Calculated properties

gas-phase reaction AlEt3 + H2S → AlEt2(SH) + C2H6 / r2SCAN-D4//PBE0-D3(BJ) (remark: not checked against measurements; the barrier from the reactants' complex may be much higher) / one-step enthalpic barrier at 298 K, measured from the isolated reactants: -14.2 kJ/mol